MACE-MPA-0 (machine-learned potential) predicts that In2TeSe (Fmmm) has a cell volume per atom of 32.0 Å³/atom.
DFT-PBEsol gives Mo5Al (Cmmm) (biaxially strained by +1.5% in the (010) plane) an average DOS within approximately ±0.2 eV of the Fermi level of 0.824 states/eV per atom, a strain energy E_s of 6.881 meV per atom and an avg. in-plane stress (+ = tension) of 4.951 GPa.
r²SCAN+rVV10 gives CdGeCl4 (C2/m) a lowest zone-center optical phonon frequency (negative if imaginary) of -72.30 cm^-1.
DFT (LDA) gives Ga3ZnPt4Y2 (P-4m2) an average DOS within approximately ±0.2 eV of the Fermi level of 0.438 states/eV per atom.